First-principles data

[GGA-PBEsol] Co3Pd2 [R-3m, rhombohedral], (001) plane strained biaxially by +1.6%: strain normal to the (001) plane = -1.018 %
[GGA-PBEsol] rutile-type MnF2, (001) plane strained biaxially by +1.2% (remark: not the ground state): strain normal to the (001) plane = -1.131 %
[GGA-PBEsol] Ni7Co2Fe3 [P-4m2, tetragonal], (001) plane strained biaxially by -2.4%: strain normal to the (001) plane = 2.816 %
[GGA-PBEsol] AlZr2 [I4/mcm, tetragonal], (001) plane strained biaxially by -0.8%: strain normal to the (001) plane = 1.065 %
[GGA-PBE] SnNiCuAg [F-43m, cubic], (001) plane strained biaxially by +0.5% (remark: doubtful): strain normal to the (001) plane = -0.850 %
[r²SCAN] NaNb4O5F [P4/mmm], +2% biaxial strain in the (001) plane: strain normal to the (001) plane = -1.052 %
[GGA-PBE] CuAu-ordered GaInP2, (001) plane strained biaxially by +1.5%: strain normal to the (001) plane = -1.406 %
[GGA-PBE] Cd2ZnSe3 [I-4m2], -3% biaxial strain in the (001) plane: strain normal to the (001) plane = 3.735 %
[PBE+D3(BJ)] ZnHgI4 [P-4m2], +1.2% biaxial strain in the (001) plane: strain normal to the (001) plane = -1.591 %
[GGA-PBE] WIn2O6 [P4_2/mnm, tetragonal], (001) plane strained biaxially by -2%: strain normal to the (001) plane = 1.465 %
[GGA-PBE] CuAu-ordered Ga2AsP [P-4m2], +2% biaxial strain in the (001) plane: strain normal to the (001) plane = -1.685 %
[GGA-PBEsol] AgO [P4_2/mmc, tetragonal], (001) plane strained biaxially by +0.75%: strain normal to the (001) plane = -0.774 %